{"compound": "missing O atom near the interface of amorphous SiO2 with amorphous InGaZnO4", "system": "5.6 Å into the a-SiO2 from interface 2", "method": "HSE", "remark": "one site in one model; this method missed its lab check", "Fermi level above the amorphous InGaZnO4 VBM at which charge states +2 and 0 have equal formation energy [eV]": 2.31}
{"compound": "gaseous Ta(SH)", "system": "name: (sulfanyl)tantalum", "method": "binary-encounter-Bethe (BEB) theory on Hartree-Fock orbitals with an ωB97M-V threshold", "remark": "not checked against measurements; a ground state's spin is unsure", "electron-impact TICS at 10 eV [Å²]": 1.02}
{"compound": "a-Al2SiO5", "system": "reaction Si-O + H2 → Si-H + H-O of one molecule with one Si-O bond, single site picked for low TS energy, d(Si–O) = 1.57 Å, attacked Si coordination 4 O, leaving O coordination 1 Si + 1 Al, ∠Si–O–Al = 121°", "method": "r2SCAN+rVV10", "remark": "a learned potential made the glass; other bonds change too; the attacked bond doesn't fully break", "zero-point vibrational energy (ZPVE) correction to the saddle-point energy relative to the free molecule and the gas-free glass [eV]": 0.15}
{"compound": "Ga1 In1 O4 Zn1", "space_group": "P2/m", "system": "N-N pair (N_{O}–N_{O}), Ga and Zn ordered in rows, charge +2, spin 1, on the O site with 2 Ga and 2 Zn at a mean 1.99 Å and the O site with 3 In and 1 Zn at a mean 2.12 Å, about C1 symmetry, nucleus: In with 5 O at 2.08 to 2.31 Å and 1 N at 2.22 Å, 2.22 Å from the atom with the most spin", "method": "PBEsol on HSE06 geometries", "remark": "the ground state is unsure; the isotropic part lacks core polarization", "Fermi contact hyperfine parameter a of ¹¹⁵In [MHz]": 286, "¹¹⁵In dipolar hyperfine coupling T (A∥ = A_iso + 2T) [MHz]": 13.9}
{"compound": "PtF6···SiH3N(CH3)2 reactant complex on the gas-phase ligand-exchange pathway to Pt(N(CH3)2)F5 + SiH3F", "system": "in the S = 1 spin state", "method": "ωB97M-V//ωB97X-D3(BJ)", "remark": "not checked against measurements; strong spin-orbit coupling is left out", "ΔH_298 with respect to the isolated reactants [kJ/mol]": -283.4}
{"compound": "intermediate of the gas-phase oxidative addition Rh(MeCp) + PH3 → RhH(MeCp)(PH2)", "system": "2S + 1 = 3, old and new bonds coexisting", "method": "PBE0-D3(BJ)//ωB97X-D3(BJ)", "remark": "not checked against measurements", "ΔH_298 with respect to the isolated reactants [kJ/mol]": -131.2}
{"compound": "quartz (SiO2)", "space_group": "P3221", "system": "Li-Mg pair (Li_{i}–Mg_{Si}), charge +1, spin 1, about C2 symmetry, nucleus: Si with 4 O at 1.59 to 1.68 Å, 1.68 Å from the atom with the most spin, mean of 2 alike", "method": "DD-PBE0 on HSE06 geometries", "remark": "the ground state is unsure; the isotropic part lacks core polarization", "isotropic hyperfine constant a(²⁹Si) [MHz]": 17.1, "anisotropic ²⁹Si hyperfine constant b (A∥ = a + 2b) [MHz]": -0.45}
{"compound": "amorphous In-Ga-Zn oxide (In:Ga:Zn = 2:1:3)", "system": "Zn atom (bonded to 4 O at 1.87 to 2.08 Å), defect-free, quenched sample 4", "method": "LAK on r2SCAN geometries", "remark": "such values missed their lab check; a learned potential made the glass; the sign means little, as η is near 1", "⁶⁷Zn quadrupole coupling constant (C_Q) [MHz]": -26.9}
{"compound": "amorphous In-Zn oxide (In:Zn = 5:1)", "system": "O atom (bonded to 3 In and 1 Zn; 3.17 Å from the defect) at an O vacancy holding one H (charge -1; as H on metal; the missing O was bonded to 3 In; nearest metals In at 1.7 Å, In at 2.0 Å, In at 2.3 Å, In at 2.9 Å and Zn at 3.4 Å)", "method": "r²SCAN", "remark": "not checked against measurements; a learned potential made the glass; the structure isn't a minimum in HSE06; it may ionize in a larger cell; metals trap two of the electrons, and in HSE06 such forms are almost never as stable as charge +1; without the cell's charged background, about 0.2 eV higher per unit of positive charge; with the core hole its sign may differ", "initial-state chemical shift of the O 1s binding energy from its mean in the defect-free film [eV]": -0.22, "initial-state O 1s core-level binding energy shift relative to the same atom in the defect-free structure [eV]": -0.28}
{"compound": "zinc-blende InP", "space_group": "F-43m", "system": "Sn-Mg pair (Sn_{In}–Mg_{In}), most stable geometry for each charge state", "method": "HSE", "ΔE^f (q = 0, hydrostatic, ΔV/V0 = -1.5%) [meV]": -18, "ΔE^f (q = 0, hydrostatic, ΔV/V0 = +1.5%) [meV]": 16, "formation energy shift for q = 0 under -2% in-plane biaxial strain on (001), energetically preferred orientation [meV]": -30, "formation energy shift for q = 0 under +2% in-plane biaxial strain on (001), energetically preferred orientation [meV]": 10, "formation enthalpy change of the defect in charge state 0 with uniaxial loading along [110] to -1% strain, preferred orientation [meV]": -7, "formation enthalpy change of the defect in charge state 0 with uniaxial loading along [110] to +1% strain, preferred orientation [meV]": 2}
{"compound": "MIM structure with a monoclinic HfO2(010) dielectric, TiN(001) electrodes and 7.5 × 10¹⁴ cm⁻² of excess O", "system": "interstitial H (2.1 Å into the monoclinic HfO2(010) from the electrode's outer plane; nearest its centre are H at 0.0 Å, O at 1.0 Å and O at 1.7 Å) in a stack", "method": "PBEsol on r2SCAN geometries", "remark": "atoms' shifts narrowly missed their lab check; one small model of the interface", "defect-induced initial-state Hf 4f binding-energy shift for one atom 3.1 Å from the defect center (higher-valued of 2 site types at that distance) [eV]": 0.32, "defect-induced initial-state ΔEB(Ti 2p) for one atom at a distance of 3.1 Å from the defect center [eV]": 0.20, "defect-induced initial-state ΔEB(O 1s) for one atom at a distance of 3.2 Å from the defect center [eV]": -0.10}
{"compound": "initially clean Pd(111) after adsorption of 11.4 Cl atoms per nm²", "system": "removal of one surface atom as PdCl2(g), simulation cell with a 0.79 nm² cross-section parallel to the surface", "method": "rev-vdW-DF2//r2SCAN+rVV10", "remark": "not checked against measurements; a rebuilt layer, which a real surface needn't reach; an upper bound; its electronic state is in doubt; r2SCAN+rVV10's magnetism here may be an artefact", "E_removal (easiest site found, any ligands from the surface) [eV]": 2.72}